With r²SCAN+rVV10, we obtain for the ligand transfer F* + CCl4 → Cl* + CFCl3, which hands Cl to a top Si atom (originally bonded to 3 O and 1 F) on a-SiO2 with 4.1 F/nm² (periodic surface cell, 1.45 nm² in area) (remark: one patch of a glass that a learned potential made; the saddle covers only part of the step; the saddle may be that of another motion; the surface is metastable, as it has a lower form) a zero-point correction to the activation barrier (from the adsorbed state) of -0.01 eV and a zero-point correction to the transition-state energy (relative to the separated reactants) of 0.01 eV.
Calculations on the etch step (*Ge)(*GeH)2Ge• + CF4(g) → (*Ge)(*GeH)2GeF + CF3(g) (the dangling bond taking F from CF4) on H-Ge(110) surface with each top Ge atom singly terminated (simulation box with 1.36 nm² in-plane area) with r²SCAN+rVV10 yield a zero-point correction to the activation barrier (from the adsorbed state) of -0.08 eV, a zero-point correction to the transition-state energy (relative to the separated reactants) of -0.07 eV, a zero-point correction to the adsorption energy before reaction of 0.01 eV and a zero-point correction to the reaction energy (from the separated reactants to the separated products) of -0.07 eV.